{"compound": "beta-Ga₂O₃", "space_group": "C2/m", "system": "Sn substitutional on Ga neighboring a F substitutional on O, charge state 0, O site with 3 Ga neighbours at 1.84–1.94 Å and Ga site with 6 O neighbours at 1.94–2.07 Å", "method": "r2SCAN meta-GGA", "remark": "such values missed their lab check, which had only other elements", "initial-state Ga 2p BE shift vs. pristine bulk (one atom, 2.2 Å from defect center) [eV]": 0.50, "initial-state Ga 2p BE shift vs. pristine bulk (one atom, 2.3 Å from defect center) [eV]": 0.34, "initial-state Ga 2p BE shift vs. pristine bulk (one atom, 3.4 Å from defect center) [eV]": 0.02, "initial-state Ga 2p BE shift vs. pristine bulk (one atom, 3.9 Å from defect center) [eV]": 0.05}
{"compound": "wurtzite GaN", "space_group": "P63mc", "system": "In on Ga's site next to interstitial H, charge -1", "method": "r2SCAN meta-GGA", "remark": "such values missed their lab check, which had only other elements", "initial-state Ga 2p core-level binding-energy shift relative to the perfect crystal, averaged over 2 atoms 2.3 Å from the defect center [eV]": -0.69, "initial-state Ga 2p core-level binding-energy shift relative to the perfect crystal, averaged over 2 atoms 2.8 Å from the defect center [eV]": -0.36, "initial-state Ga 2p core-level binding-energy shift relative to the perfect crystal, averaged over 2 atoms 3.4 Å from the defect center [eV]": -0.45, "initial-state Ga 2p BE shift vs. pristine bulk (one atom, 3.5 Å from defect center) [eV]": -0.32}
{"compound": "zinc blende GaP", "system": "interstitial H atom neighboring a S substitutional on P, in the q = 0 charge state", "method": "r2SCAN meta-GGA", "remark": "such values missed their lab check, which had only other elements; one k-point can split like atoms by about 0.3 eV", "initial-state Ga 2p BE shift vs. pristine bulk (one atom, 0.8 Å from defect center) [eV]": -0.67, "initial-state P 2p core-level binding-energy shift relative to the perfect crystal, averaged over 2 atoms 2.4 Å from the defect center [eV]": -0.15, "initial-state P 2p BE shift vs. pristine bulk (one atom, 2.5 Å from defect center) [eV]": -0.15, "initial-state Ga 2p core-level binding-energy shift relative to the perfect crystal, averaged over 3 atoms 3.8 Å from the defect center [eV]": -0.12, "initial-state Ga 2p core-level binding-energy shift relative to the perfect crystal, averaged over 3 atoms 3.9 Å from the defect center [eV]": 0.39, "average initial-state P 2p core-level shift (CLS, binding-energy scale) from pristine bulk for 3 atoms in the shell 4.5 Å from the defect center, lower in value of the shell's 2 environments [eV]": -0.09}
{"compound": "zinc blende AsGa", "system": "Mo substitutional on Ga, in the q = -1 charge state", "method": "r2SCAN meta-GGA", "remark": "such values missed their lab check, which had only other elements; one k-point can split like atoms by about 0.3 eV", "initial-state Ga 2p core-level binding-energy shift relative to the perfect crystal, averaged over 11 atoms 4.0 Å from the defect center [eV]": -0.33}
{"compound": "CuAu-I ordered As₂GaIn", "system": "Zn substitutional on Ga neighboring a S substitutional on As, net charge 0 e, In/Ga ordering on alternate (001) planes, unlike the near-random real alloy", "method": "r2SCAN meta-GGA", "remark": "such values missed their lab check, which had only other elements; one k-point can split like atoms by about 0.3 eV", "initial-state Ga 2p BE shift vs. pristine bulk (one atom, 3.2 Å from defect center) [eV]": 0.37, "initial-state In 3d core-level binding-energy shift relative to the perfect crystal, averaged over 2 atoms 3.3 Å from the defect center [eV]": 0.41, "initial-state Ga 2p BE shift vs. pristine bulk (one atom, 4.3 Å from defect center) [eV]": -0.10, "initial-state In 3d core-level binding-energy shift relative to the perfect crystal, averaged over 2 atoms 5.2 Å from the defect center [eV]": -0.07, "initial-state Ga 2p BE shift vs. pristine bulk (one atom, 5.2 Å from defect center) [eV]": -0.10}